First-principles data

Compound; Symmetry; System; Method; Result
TiLa₄CAs₄; P-6m2; at 6 GPa; PBEsol; atomic volume 28.3 Å3/atom
VHf₃C₂N₂; P3m1; -; PBEsol; atomic volume 11.4 Å3/atom
PdNi; Pmmn; spins ferromagnetic; PBE; atomic volume 13.3 Å3/atom
In3Ga3Al2N8; Cm; +3% biaxial strain in the (100) plane, other dimensions held; PET-MAD-S 1.6 (machine-learned potential); "strain-induced change in total energy 27.60 meV atom⁻¹; average in-plane stress (tensile positive) 10.85 GPa"